First-principles data

Within HISS, the (1 0 0) surface plane of As4B2In3P (space group Imm2, No. 44) (7.6 Å slab) (remark: doubtful: it includes the strain energy of another functional's geometry) is found to have a surface energy of 0.5 J/m².
Within PBEsol, the (1 0 0) surface plane of Co2Mo2W (space group I4mm, No. 107) (10.8 Å slab) is found to have a surface energy of 3.4 J/m².
The (0 1 0) surface plane of BaCu2Ga5 (space group Immm, No. 71) (14.2 Å slab) was studied in HSE06 (remark: doubtful: it includes the strain energy of another functional's geometry), where its surface energy equals 0.9 J/m².
Within MACE-MPA-0 (machine-learned potential), the (100) surface of Pu2Ni2In (space group P4/mbm) (10.6 Å film) (remark: not the ground state) is found to have a surface energy of 1.2 J/m².
Within r2SCAN, the (0 1 0) surface plane of Pt5W (space group Cmmm, No. 65) (11.7 Å slab) is found to have a surface energy of 1.8 J/m².
The (010) surface of V3Mo3Al (space group P-1) (11.3 Å film) was studied in PBEsol, where its surface energy equals 2.8 J/m².
The (0 1 0) surface plane of ordered Zr0.5Ti0.5O2 (space group P2/c, No. 13) (5.1 Å slab) was studied in PBEsol, where its surface energy equals 0.6 J/m².
The (1 1 0) surface plane of AgCaSr (space group C2/m, No. 12) (12.1 Å slab) was studied in TM (remark: doubtful: it includes the strain energy of another functional's geometry), where its surface energy equals 0.7 J/m².
The (0 1 0) surface plane of O5RbSr2Ta (space group Immm, No. 71) (12.5 Å slab) was studied in r2SCAN+rVV10, where its surface energy equals 1.2 J/m².
The (100) surface of YbCuAs2 (space group P4/nmm) (9.7 Å film) was studied in BLYP (remark: doubtful: it includes the strain energy of another functional's geometry), where its surface energy equals 0.8 J/m².
The (1 0 0) surface plane of Ag2S3 (space group Fdd2, No. 43) (15.0 Å slab) was studied in mBEEF (remark: doubtful: it includes the strain energy of another functional's geometry), where its surface energy equals 0.5 J/m².
Within PBEsol, the (1 0 0) surface plane of C3Si2W (space group Imm2, No. 44) (7.6 Å slab) is found to have a surface energy of 2.0 J/m².